Calculations on a gain peak (mostly the O-H stretch of weakly hydrogen-bonded OH bonded to Si; the higher in wavenumber of 2 such) in the infrared difference spectrum (after less before, reacting groups only, field normal to the surface, 20 cm-1 line width) of the step Hf-O-H* + HfCl4 → Hf-O-HfCl3* + HCl (earlier: HfCl4 binds at O-H and loses Cl as HCl, then H2O replaces the grafted group's Cl with OH, releasing HCl (three times)) on (101) surface of α-cristobalite SiO2 with 4.9 Q³ silanols/nm² (1.6 nm² cell) with r2SCAN+rVV10 (remark: not checked against measurements; the product may have lower forms) yield an infrared intensity gained (per cell, as that of one line of the same height) of 140 km/mol.